Simulation summary

formula & symmetry & functional & result \\
\hline
trigonal F2 S1 Sr2 & P$\bar{3}$m1 & HSE06 & calculated E$_{g}$ 4.62 eV \\
hexagonal C1 Ga2 Mo2 & P6$_{3}$/mmc & r²SCAN, for the best-conducting or the mean polarisation & ħω_p of the lowest plasmon (most conductive polarisation or polarisation average) 19.10 eV \\
wolframite-type magnesium tungstate & P2/c & r²SCAN, averaged at 300 K & average effective mass of holes 3.44 m₀ \\
orthorhombic Br3 O1 Y1 & Cmc2$_{1}$ & an independent-particle absorption spectrum (r²SCAN+rVV10, shifted to HSE06's gap) & Δn at 589 nm 0.790; real part of the complex refractive index at 589 nm 2.20; calculated energy of the absorption threshold above the fundamental gap 0.81 eV \\
tetragonal Ba2 F2 Mn2 O1 Se2 & I4/mmm & r²SCAN & V/N 19.9 Å3/atom \\
anatase hafnium oxide & - & r²SCAN & net magnetization 0.00 μB per atom \\
monoclinic Cl1 F1 Hg2 I2 & Cm & HSE06+D3 & V/N 30.6 Å3/atom \\
hexagonal Ga1 N3 Ti4 & P6$_{3}$/mmc & r²SCAN & formation energy per atom -1.65 eV/atom \\